First-principles data

rutile GeO2 [No. 136], at 3 GPa / TPSS / lowest optical phonon at the zone centre (negative if imaginary) 134.7 cm⁻¹
ordered Ti0.25Hf0.5Zr0.25Si [No. 47] / PET-OMat-S (machine-learned potential) / lowest optical phonon at the zone centre (negative if imaginary) -81.62 cm⁻¹
CsCl-type AlNi, +1.5% biaxial strain in the (001) plane, other dimensions held / EAM (force field) / lowest optical phonon at the zone centre (negative if imaginary) 305.8 cm⁻¹
ZrGeO4 [I-4m2] / MACE-MPA-0 (machine-learned potential) / lowest optical phonon at the zone centre (negative if imaginary) 131.5 cm⁻¹
Zn2MgO3 [No. 156], -0.75% biaxial strain in the (0001) plane / rigid-ion Morse (force field) / lowest optical phonon at the zone centre (negative if imaginary) 78.42 cm⁻¹
trigonal Te [No. 154] / LDA / lowest optical phonon at the zone centre (negative if imaginary) 80.06 cm⁻¹
Bi3K4 [No. 63] / PET-OMat-S (machine-learned potential) / lowest optical phonon at the zone centre (negative if imaginary) 18.33 cm⁻¹
CuO [P42/mmc], +1.2% uniaxial strain along [001] / PBE / lowest optical phonon at the zone centre (negative if imaginary) 174.4 cm⁻¹
SC16 GaAs, at 1 GPa / GFN1-xTB (tight binding) / lowest optical phonon at the zone centre (negative if imaginary) 53.63 cm⁻¹
WSiC2 [No. 156], +0.75% biaxial strain in the (0001) plane / PBEsol / lowest optical phonon at the zone centre (negative if imaginary) 148.4 cm⁻¹
CdZnTe2 [R3m], -3.6% biaxial strain in the (0001) plane / PET-OMat-S (machine-learned potential) / lowest optical phonon at the zone centre (negative if imaginary) 37.61 cm⁻¹
wurtzite InSb [P63mc] / PBE / lowest optical phonon at the zone centre (negative if imaginary) 29.99 cm⁻¹
MoHfNa2O6 [No. 146] / PET-OMAD-S (machine-learned potential) / lowest optical phonon at the zone centre (negative if imaginary) 73.66 cm⁻¹
fluorite-type CoSi2 [No. 225], -0.75% biaxial strain in the (111) plane / PBEsol / lowest optical phonon at the zone centre (negative if imaginary) 343.6 cm⁻¹
ThCr2Si2-type Ir2YSi2 / r2SCAN / lowest optical phonon at the zone centre (negative if imaginary) 108.8 cm⁻¹
AlAgTi [No. 156] / r2SCAN / lowest optical phonon at the zone centre (negative if imaginary) 69.63 cm⁻¹